Calculations on the transition state of the gas-phase protolysis Ta(CH3)3ClF + HF → Ta(CH3)3F2 + HCl (singlet path) with ωB97X-D3(BJ) yield an absolute frequency of the imaginary mode of 237 cm^-1 and a Hirshfeld partial charge summed over the first reactant's atoms of 0.01 e.